Calculated properties

Q: What does LDA (VWN) give for In4 Rh3(0001) surface (space group R-3m) (14.5 Å thick)?
A: The density of electronic states g(E) within roughly 0.2 eV on either side of the Fermi level is 0.501 states/eV per atom.